According to AMSET (on HSE06's bands), hexagonal Y2CS in P63/mmc, hexagonal (wavelength: 850, thickness: 600, diameter: 5, bias: 1.2, gap: HSE06, bands: hse06) has a μ_e in the photodiode of 256.4 cm²/Vs and a μ_p in the photodiode of 108.2 cm²/Vs. At the AMSET (on r2SCAN's bands) level, orthorhombic HgGeSe3 in C2221, orthorhombic (wavelength: 470, thickness: 500, diameter: 20, bias: 1.2, gap: HSE06, bands: semilocal) shows a μ_e in the photodiode of 141.0 cm²/Vs and a μ_p in the photodiode of 18.2 cm²/Vs.